Computed values

Formula; Space group; Case; Functional; Result
C11H10ClN3O; P-1; -; r²SCAN+rVV10; "DOS effective mass md* of the conduction band 6.1 m_e; effective DOS Nc (T = 300 K) 3.8e+20 cm⁻³; energy difference between the first and second conduction bands 0.01 eV; effective mass (holes) 26 m_e; density-of-states mass md* for holes 12 m_e; effective density of states at the valence band edge at 300 K 1.1e+21 cm⁻³"
NH4Zr2(PO4)3; R3c; -; r²SCAN; electron effective mass 5.60 m_e
Bi₅CuS₈; F4̄3m; -; r²SCAN+rVV10; computed minimum vertical band gap in the presence of SOC 1.08 eV
Er₇Ni₂Te₂; Imm2; -; r²SCAN; "bare intraband plasma frequency ħω_p 2.10 eV; minimum unscreened plasma energy over polarizations 1.01 eV; energy of the lowest plasmon mode 14.70 eV; solar-weighted absorptance of an optically thick sample 51 %; daylight transmittance of a 10 nm film 37 %; width of the hyperbolic region 0.00 eV"
KB₅O₇(OH)₂·H₂O; P2₁/c; -; r²SCAN+rVV10; heat of formation -2.17 eV atom⁻¹
MoNb₄SiSn₂; I4/mcm; Mössbauer signal from 119Sn nuclei; r²SCAN; "Sn isomer shift relative to CaSnO₃ or SnO₂ 1.53 mm/s; quadrupole splitting ΔEQ of Sn -0.85 mm/s; principal component of the electric field gradient at the tin site 10.2 ×10²¹ V/m²; ηQ(Sn) 0.24"
EuHg₂In; Fm3̄m; -; r²SCAN; "CIELAB lightness 87; a* 2; CIELAB b* 16; CIELAB chroma C* 16"
Ba6Bi2PSe; P21/c; -; HSE06; computed Eg 0.00 eV
FrKTe₅; Cm; -; r²SCAN+rVV10; "effective electron mass at 24° to the [101] direction 0.093 m_e; effective electron mass at 18° to the [101̄] direction 2.8 m_e; effective mass of electrons along the crystallographic b axis 3.4 m_e"
AlAu₂Ba₆; Fmmm; -; r²SCAN+rVV10; "principal component of the electric field gradient at the aluminum site 0.42 ×10²¹ V/m²; ηQ(Al) 0.25; absolute value of the nuclear quadrupole coupling constant of aluminum 1.50 MHz; highest Al NQR frequency 0.445 MHz"
AlNiRuSc; Pmmm; -; r²SCAN; heat of formation -0.67 eV atom⁻¹
Ba6Ag5Au; Cmmm; -; r²SCAN; "barium 5d density of states at the Fermi energy per eV per barium atom 1.24; silver 4d density of states at the Fermi energy per eV per silver atom 0.037; gold 5d density of states at the Fermi energy per eV per gold atom 0.059"
CaIrSb₂; P4/nmm; -; r²SCAN; "absorptive part of the interband relative permittivity at 3 eV 7.9; absorptive part of the interband relative permittivity at 5 eV 7.4"
IrRuZn; I4mm; -; r²SCAN; "plasma frequency ωp 4.97 eV; rms Fermi velocity ⟨v_F²⟩^(1/2) 4.32 ×10⁵ m/s; product of electrical resistivity ρ and carrier mean free path λ 9.86 ×10⁻¹⁶ Ω m²; smallest principal plasma frequency 4.10 eV; maximum plasma energy ħω_p 5.36 eV; ρ0λ along the best axis 8.45 ×10⁻¹⁶ Ω m²"
AgNp₄O₁₂; P1̄; -; r²SCAN; "closest Np–O contact distance 1.87 Å; closest Ag–O contact distance 2.32 Å"
B8 BaO; -; -; r²SCAN; "stiffness coefficient c11 114 GPa; stiffness coefficient c12 65.6 GPa; stiffness coefficient c13 35.4 GPa; stiffness coefficient c33 171 GPa; stiffness coefficient c44 23.8 GPa"